Calculated properties

DD-PBE0 on HSE06 geometries predicts that Ca on Ga's site next to In on Ga's site in beta-Ga2O3 [C2/m] (charge 0, spin 1/2, on the Ga site with 6 O at a mean 2.00 Å and the Ga site with 6 O at a mean 2.00 Å, about C1 symmetry, nucleus: O with 3 Ga at 1.86 to 1.95 Å, 2.76 Å from the atom with the most spin) has an isotropic ¹⁷O HFCC of -8.40 MHz, a ¹⁷O anisotropic hfi parameter (A∥ − a)/2 of -7.08 MHz, a ¹⁷O NQCC of 6.65 MHz and a N↑ − N↓ in the atom's Voronoi cell of 0.037 electrons.